Crystal, Theory, Sn 5s PDOS per atom integrated over occupied states, Centre of gravity of the occupied Sn 5s states with respect to the top of the valence band [eV], Sn 5p PDOS per atom integrated over occupied states, Centre of gravity of the occupied Sn 5p states with respect to the top of the valence band [eV], O 2p PDOS per atom integrated over occupied states, Centre of gravity of the occupied O 2p states with respect to the top of the valence band [eV]
anatase-type SnO2, r2SCAN, 0.6, -6.15, 0.9, -3.34, 5.0, -1.93